## monoclinic LiFeSi₂O₆ in C2
r2SCAN+U results
bulk modulus: 49 GPa

## orthorhombic Ti₂CO₂ in Cmmm
r2SCAN+rVV10 results
volume: 10.1 Å³ per atom

## monoclinic Ba₂Y₂S₅ in P2₁/m
r2SCAN results
volume: 27.9 Å³ per atom

## monoclinic La₂NbO₅ in C2/m
r2SCAN results
density: 5.99 g/cm³
energy above competing phases: 41 meV/atom
cohesive energy: 6.99 eV/atom